Computed values

Formula, Case, Functional, Remark, Result
bare monoclinic ZrO2(-111), "surface O atom (bonded to 2 Zr, and to W of the adsorbate; 0.2 Å above the adsorbate-free surface's top heavy atom) beside reacted WCl6 (split into Cl5W (on O and Zr) and Cl (on Zr)), coverage 0.75 per nm²", r2SCAN ΔSCF on r2SCAN+rVV10 geometries, "its lab check passed, but had no case like this; other products may be lower", "O 1s CLS in the initial-state approximation, relative to the substrate peak 2.03 eV"
HCl on the Si-terminated (101̄2) surface of NbSi₂ precovered with 13.7 O/nm², A = 1.53 nm², rev-vdW-DF2, "this method missed its lab check on clean surfaces; the surface itself rearranges; the layer rearranges into a lower form than its reference; an adsorbed state may be short-lived; only a state on top of the layer, and a chemisorbed one may have been missed; may include a further rebuilding of the surface", adsorption energy (negative values indicate binding) -0.25 eV